Formula & System & Theory & Shortest adsorbate–surface B–Mo distance [angstrom] & Shortest adsorbate–surface F–Mo distance [angstrom] & Largest change in boron-fluorine bond length on adsorption [angstrom] \\
\hline
BF$_3$ on an otherwise clean Mo(110) surface & coverage 0.89 per nm², intact & r2SCAN+rVV10 & 2.47 & 2.33 & 0.096 \\